Simulation summary

non-polar orthorhombic (Pbcn) HfO2 with Sm on 6.25% of the cation sites and compensating vacancies on 1.56% of the O sites, stress-free, one quasi-random Hf30Sm2O63 cell by HSE06 on r2SCAN+rVV10 geometries (remark: not checked against measurements; 4f levels left out) -> highest occupied level relative to that of the polar Pca2_1 phase, aligned at the anions -0.18 eV, ΔE_CBM vs polar Pca21 phase (anion alignment) 0.28 eV
antipolar orthorhombic (Pbca) ZrO2 with Ge on 9.38% of the cation sites, stress-free, one quasi-random Zr29Ge3O64 cell by HSE06 on r2SCAN+rVV10 geometries (remark: not checked against measurements; the polar phase is strongly distorted) -> highest occupied level relative to that of the polar Pca2_1 phase, aligned at the anions 0.19 eV, ΔE_CBM vs polar Pca21 phase (anion alignment) -0.46 eV
cerium-doped Hf0.25Zr0.75O2, orthorhombic, space group Pbcn (No. 60), 3.12% cation-site doping, zero stress, one Zr24Hf7CeO64 special quasirandom structure (SQS) by HSE06 on r2SCAN+rVV10 geometries (remark: not checked against measurements) -> highest occupied level relative to that of the polar Pca2_1 phase, aligned at the anions -0.32 eV, ΔE_CBM vs polar Pca21 phase (anion alignment) -0.12 eV
titanium-doped HfO2, orthorhombic, space group Pbcn (No. 60), 3.12% cation-site doping, zero stress, one Hf31TiO64 special quasirandom structure (SQS) by HSE06 on r2SCAN+rVV10 geometries (remark: not checked against measurements) -> highest occupied level relative to that of the polar Pca2_1 phase, aligned at the anions -0.39 eV, ΔE_CBM vs polar Pca21 phase (anion alignment) 0.23 eV
P42/nmc HfO2 containing 12.5 cation% V and compensating cation vacancies on 3.12% of the cation sites, zero stress, one Hf27V4O64 special quasirandom structure (SQS) by HSE06 on r2SCAN+rVV10 geometries (remark: not checked against measurements; the tetragonal cell is distorted, and is tetragonal only on average) -> highest occupied level relative to that of the polar Pca2_1 phase, aligned at the anions 0.10 eV, ΔE_CBM vs polar Pca21 phase (anion alignment) 0.09 eV
antipolar orthorhombic Pbca ZrO2 with an yttrium cation fraction of 12.5% and a compensating oxygen-vacancy concentration of 3.12% of O sites, zero stress, one Zr28Y4O62 special quasirandom structure (SQS) by HSE06 on r2SCAN+rVV10 geometries (remark: not checked against measurements; a more distorted form of the stress-free polar phase is lower) -> highest occupied level relative to that of the polar Pca2_1 phase, aligned at the anions -0.07 eV, ΔE_CBM vs polar Pca21 phase (anion alignment) 0.19 eV
Pbca ZrO2 with 6.25% La cation-site substitution, 1.56% compensating O-site vacancies and 1.56% uncompensated O-site vacancies, zero stress, one Zr30La2O62 special quasirandom structure (SQS) by HSE06 on r2SCAN+rVV10 geometries (remark: not checked against measurements) -> highest occupied level relative to that of the polar Pca2_1 phase, aligned at the anions 0.09 eV, ΔE_CBM vs polar Pca21 phase (anion alignment) 0.10 eV
monoclinic P21/c phase of ZrO2 with 6.25 cat.% Ge and an uncompensated O-vacancy site fraction of 3.12%, zero stress, one Zr30Ge2O62 special quasirandom structure (SQS) by HSE06 on r2SCAN+rVV10 geometries (remark: not checked against measurements) -> highest occupied level relative to that of the polar Pca2_1 phase, aligned at the anions 0.24 eV, ΔE_CBM vs polar Pca21 phase (anion alignment) -0.14 eV
Fe-doped m-Hf0.5Zr0.5O2 (P21/c), 12.5 cat% Fe, with 3.12% compensating O vacancies, zero stress, one Hf14Zr14Fe4O62 special quasirandom structure (SQS) by HSE06 on r2SCAN+rVV10 geometries (remark: not checked against measurements) -> highest occupied level relative to that of the polar Pca2_1 phase, aligned at the anions -0.04 eV, ΔE_CBM vs polar Pca21 phase (anion alignment) 0.08 eV
P21/c-phase Hf0.5Zr0.5O2 with 6.25% of cation sites Ga, 6.25% of cation sites Sc and 3.12% of O sites vacant to compensate charge, zero stress, one Hf14Zr14Ga2Sc2O62 special quasirandom structure (SQS) by HSE06 on r2SCAN+rVV10 geometries (remark: not checked against measurements; a more distorted form of the stress-free polar phase is lower) -> highest occupied level relative to that of the polar Pca2_1 phase, aligned at the anions -0.01 eV, ΔE_CBM vs polar Pca21 phase (anion alignment) -0.03 eV
antipolar orthorhombic (Pbca) HfO2 with Lu on 3.12% of the cation sites and Ta on 3.12% of the cation sites, stress-free, one quasi-random Hf30LuTaO64 cell by HSE06 on r2SCAN+rVV10 geometries (remark: not checked against measurements) -> highest occupied level relative to that of the polar Pca2_1 phase, aligned at the anions -0.13 eV, ΔE_CBM vs polar Pca21 phase (anion alignment) -0.06 eV
B-doped tetragonal (P42/nmc) Hf0.5Zr0.5O2 with B on 6.25% of cation sites and compensating vacancies on 1.56% of O sites, zero stress, one Hf15Zr15B2O63 special quasirandom structure (SQS) by HSE06 on r2SCAN+rVV10 geometries (remark: not checked against measurements; the tetragonal cell is distorted, and is tetragonal only on average) -> highest occupied level relative to that of the polar Pca2_1 phase, aligned at the anions 0.03 eV, ΔE_CBM vs polar Pca21 phase (anion alignment) 0.25 eV
antipolar orthorhombic (Pbca) ZrO2 with In on 12.5% of the cation sites and Ta on 12.5% of the cation sites, stress-free, one quasi-random Zr24In4Ta4O64 cell by HSE06 on r2SCAN+rVV10 geometries (remark: not checked against measurements) -> highest occupied level relative to that of the polar Pca2_1 phase, aligned at the anions -0.03 eV, ΔE_CBM vs polar Pca21 phase (anion alignment) -0.11 eV
antipolar Pbca Hf0.5Zr0.5O2 with cation-site fractions of 12.5% Nb and 3.12% compensating vacancies, zero stress, one Zr14Hf13Nb4O64 special quasirandom structure (SQS) by HSE06 on r2SCAN+rVV10 geometries (remark: not checked against measurements) -> highest occupied level relative to that of the polar Pca2_1 phase, aligned at the anions 0.01 eV, ΔE_CBM vs polar Pca21 phase (anion alignment) -0.05 eV
Pbca Hf0.5Zr0.5O2 with 6.25% Al cation-site substitution, 1.56% compensating O-site vacancies and 1.56% uncompensated O-site vacancies, zero stress, one Hf15Zr15Al2O62 special quasirandom structure (SQS) by HSE06 on r2SCAN+rVV10 geometries (remark: not checked against measurements) -> highest occupied level relative to that of the polar Pca2_1 phase, aligned at the anions 0.05 eV, ΔE_CBM vs polar Pca21 phase (anion alignment) 0.23 eV
tetragonal (P42/nmc) ZrO2 with Sn on 3.12% of the cation sites and uncompensated vacancies on 3.12% of the O sites, stress-free, one quasi-random Zr31SnO62 cell by HSE06 on r2SCAN+rVV10 geometries (remark: not checked against measurements) -> highest occupied level relative to that of the polar Pca2_1 phase, aligned at the anions 0.34 eV, ΔE_CBM vs polar Pca21 phase (anion alignment) 0.38 eV
non-polar orthorhombic (Pbcn) HfO2 with Zr on 25% of the cation sites, with the dopants filling adjacent cation planes in turn, normal to the polar phase's c axis, stress-free, Hf24Zr8O64 cell by HSE06 on r2SCAN+rVV10 geometries (remark: not checked against measurements) -> highest occupied level relative to that of the polar Pca2_1 phase, aligned at the anions -0.42 eV, ΔE_CBM vs polar Pca21 phase (anion alignment) 0.25 eV
Yb-doped m-ZrO2 (P21/c), 18.8 cat% Yb, with 4.69% compensating O vacancies, zero stress, one Zr26Yb6O61 special quasirandom structure (SQS) by HSE06 on r2SCAN+rVV10 geometries (remark: not checked against measurements; the polar phase is strongly distorted; the monoclinic phase is strongly distorted; 4f levels left out) -> highest occupied level relative to that of the polar Pca2_1 phase, aligned at the anions -0.09 eV, ΔE_CBM vs polar Pca21 phase (anion alignment) 0.06 eV
tetragonal (P42/nmc) ZrO2 with Y on 6.25% of the cation sites and Ta on 6.25% of the cation sites, stress-free, one quasi-random Zr28Y2Ta2O64 cell by HSE06 on r2SCAN+rVV10 geometries (remark: not checked against measurements) -> highest occupied level relative to that of the polar Pca2_1 phase, aligned at the anions -0.16 eV, ΔE_CBM vs polar Pca21 phase (anion alignment) 0.08 eV
antipolar orthorhombic (Pbca) HfO2 with Ta on 6.25% of the cation sites and N on 3.12% of the anion sites, stress-free, one quasi-random Hf30Ta2O62N2 cell by HSE06 on r2SCAN+rVV10 geometries (remark: not checked against measurements) -> highest occupied level relative to that of the polar Pca2_1 phase, aligned at the anions -0.12 eV, ΔE_CBM vs polar Pca21 phase (anion alignment) -0.10 eV
HfO2 in the orthorhombic Pbcn structure with 9.38% Zn on the cation sublattice and 4.69% charge-compensating vacancies on the O sublattice, zero stress, one Hf29Zn3O61 special quasirandom structure (SQS) by HSE06 on r2SCAN+rVV10 geometries (remark: not checked against measurements) -> highest occupied level relative to that of the polar Pca2_1 phase, aligned at the anions -0.25 eV, ΔE_CBM vs polar Pca21 phase (anion alignment) -0.27 eV
O-deficient Sc-doped monoclinic ZrO2 (P21/c), 6.25% of cations replaced by Sc, 1.56% of O sites vacant to balance the dopant and 1.56% more vacant and uncompensated, zero stress, one Zr30Sc2O62 special quasirandom structure (SQS) by HSE06 on r2SCAN+rVV10 geometries (remark: not checked against measurements) -> highest occupied level relative to that of the polar Pca2_1 phase, aligned at the anions -0.09 eV, ΔE_CBM vs polar Pca21 phase (anion alignment) -0.02 eV